Calculated properties

formula & case & functional & remark & result \\
\hline
α-cristobalite SiO$_{2}$(101) with a single-silanol density of 4.9 nm⁻² & reaction O-AlMe(OiPr)* + NH2 → O-Al(OiPr)(CH2)* + NH3 (hydrogen abstraction by a radical; following O-H* + AlMe2(OiPr) → O-AlMe(OiPr)* + CH4; the grafted Al is bonded to one O and one OH of the surface), simulation cell of area 1.63 nm² & transition-state theory on HSE06-D3(BJ)//r2SCAN+rVV10 & not checked against measurements; a lower path may exist; depends by tenths of an eV on whether the radical is hydrogen-bonded; depends on whether the radical takes a hydrogen bond & decadic logarithm of the rate of passage over the barrier (s⁻¹ per empty site) starting from gas at 1 Torr and 100 °C 1.0; decadic logarithm of the rate of passage over the barrier (s⁻¹ per empty site) starting from gas at 1 Torr and 200 °C 1.5; decadic logarithm of the rate of passage over the barrier (s⁻¹ per empty site) starting from gas at 1 Torr and 300 °C 1.8; decadic logarithm of the rate of passage over the barrier (s⁻¹ per empty site) starting from gas at 1 Torr and 400 °C 2.1 \\
Si(100)-(2×1):Cl with one Cl on each dimer atom & etch step Cl2(g) → Cl (near the surface, with no covalent bond to it) + Cl (on a further Si), with none of the surface's bonds parted (the first reaction of Cl2 near the Si-Ge back bond of (*Ge)SiCl3; once the site has reacted with 2 Cl2; Ge in place of three of the site's Si neighbours), cell area 1.18 nm² & transition-state theory on rev-vdW-DF2//r2SCAN+rVV10 & r2SCAN+rVV10 missed its lab check on barriers; a higher saddle may lie on the way; another bond may react more easily; includes the strain of a crowded layer & log10 of the rate in s⁻¹ at which a free site reacts over the barrier with the gas at 1 Torr, 25 °C -14.5; log10 of the rate in s⁻¹ at which a free site reacts over the barrier with the gas at 1 Torr, 250 °C -7.2; log10 of the rate in s⁻¹ at which a free site reacts over the barrier with the gas at 1 Torr, 600 °C -3.2; log10 of the kinetic constant in s⁻¹ for the adsorbed molecule passing over the barrier at 25 °C -7.8; log10 of the kinetic constant in s⁻¹ for the adsorbed molecule passing over the barrier at 250 °C 0.5 \\